First-principles data

B8O [Cm] was studied in DFT-HSE06, where its calculated fundamental gap including spin–orbit effects equals 3.15 eV.

CaSnSe3 [R-3] was studied in r²SCAN+rVV10, where its elastic constant C11 equals 86.0 GPa, its elastic constant C12 equals 47.0 GPa, its elastic constant C13 equals 36.7 GPa, its elastic constant C33 equals 71.4 GPa, its elastic constant C44 equals 21.0 GPa and its elastic constant C14 equals -1.3 GPa.

Within DFT-r2SCAN, La2MgIr2 [Immm] is found to have an imaginary dielectric function ε2 (interband only) at 0.5 eV of 42, an imaginary dielectric function ε2 (interband only) at 0.75 eV of 32, an imaginary dielectric function ε2 (interband only) at 1 eV of 22, an imaginary dielectric function ε2 (interband only) at 1.25 eV of 18, an imaginary dielectric function ε2 (interband only) at 1.5 eV of 17 and an imaginary dielectric function ε2 (interband only) at 2 eV of 16.

Within r²SCAN+rVV10, C12H12BiCl3N2 [P-1] is found to have a first-order pressure coefficient of the electronic gap of -165 meV/GPa, a calculated band gap volume deformation potential of 1.91 eV, a calculated direct-gap volume deformation potential aV of 1.91 eV and a K of 11.6 GPa.